DFT results

With optB86b-vdW, we obtain for a Mo$_{5}$Ta$_{2}$(10$\bar{1}$1) slab in #166 (film 11.4 angstroms in thickness) an E$_{vac}$ − E$_{F}$ of 4.09 eV.

Calculations on the (110) surface of Ti5Mo in P-1 (10.5 Å film) with r2SCAN+SOC yield an E$_{vac}$ − E$_{F}$ of 3.86 eV.

With optB88-vdW, we obtain for the (100) surface of LaPdNiGe2 in P4/nmm (6.3 Å film) a density of states N(E) averaged over approximately E$_{F}$ ± 0.2 eV of 0.761 states/eV per atom.

With r²SCAN, we obtain for Pd$_{2}$Ca$_{2}$TeSeO$_{12}$ in #5 (remark: doubtful) a hole effective mass m$_{h}$* harmonically averaged over directions of 4.641 m_0.

With PBEsol, we obtain for a slab model of the (100) surface of SnAgNi$_{2}$ (film thickness ca. 9 Å, {0001} surface in the underlying hexagonal setting, Sb substitution at the outermost Sn positions) a density of states N(E) averaged over approximately E$_{F}$ ± 0.2 eV of 0.696 states/eV per atom.

Calculations on AcLi$_{2}$BS$_{4}$ in #121 with PET-MAD-S 1.6 (machine-learned potential) yield an arithmetic mean of the Voigt and Reuss shear moduli of 36.50 GPa, a Young's modulus (Voigt–Reuss–Hill average) of 91.98 GPa, an elastic stiffness c11 of 115.1 GPa, an elastic stiffness c12 of 33.14 GPa, an elastic stiffness c13 of 44.20 GPa and an elastic stiffness c33 of 101.3 GPa.

Calculations on $\mathrm{Sb_{Bi}}$ in BiPdTi$_{6}$ in #200 (1-in-4 replacement) with r²SCAN yield a unit cell dimension a of 5.152 Å, an avg. dopant–NN distance (12 neighbors) of 2.876 Å and a relative change in volume per atom of -0.592 %.

Calculations on $\mathrm{As_{Se}}$ in BiSeO in #139 (1-in-10 replacement) with PBEsol (remark: doubtful: the moment doesn't fit the electron count, so bands are partly filled on this k-mesh) yield a total magnetization of the cell of 0.801 Bohr magnetons and a maximum site-projected spin moment of 0.128 Bohr magnetons.

Calculations on a Zn$_{2}$CdS$_{2}$Se(10$\bar{1}$0) slab in #186 (film 10.3 angstroms in thickness) with HSE06 yield a CBM depth below vacuum of 3.74 eV.

Calculations on Hf$_{2}$CSi in #194 with BEEF-vdW yield a density of states N(E) averaged over approximately E$_{F}$ ± 0.4 eV of 0.356 states/eV per atom.

Calculations on $\mathrm{Be_{Pt}}$ in Cu3Au-type Pt$_{3}$Ti (1-in-24 replacement) with LDA yield a density of states N(E) averaged over approximately E$_{F}$ ± 0.4 eV of 0.940 states/eV per atom.

With r²SCAN, we obtain for $\mathrm{Zr_{Ti}}$ in AlWTaTi in #216 (1-in-8 replacement) a substitution energy E$_{sub}$ of 0.48 eV.

With PBEsol, we obtain for a neutral O interstitial in RuIr3O8 in Immm (24-atom cell) a density of states N(E) averaged over approximately E$_{F}$ ± 0.4 eV of 0.485 states/eV per atom.

With HSE03, we obtain for Pd substituting for Ag (13-fold site) in Ag4CuIn in P4/mmm (1 in 16) a density of states N(E) averaged over approximately E$_{F}$ ± 0.4 eV of 0.267 states/eV per atom.

Calculations on $\mathrm{V_{Al}}^{0}$ in AlCoIrTa in #99 (32-atom cell, chemical potentials of the pure elements) with r²SCAN yield an E$_{f}$ of 3.83 eV.

With PBEsol+DMFT, we obtain for a ZnNi$_{2}$Co(100) slab in #139 (film 3.5 angstroms in thickness) a max. long-lived d moment (PM state) of 1.540 Bohr magnetons, a max. instantaneous d moment of 1.805 Bohr magnetons and a quasiparticle mass enhancement of 6.296.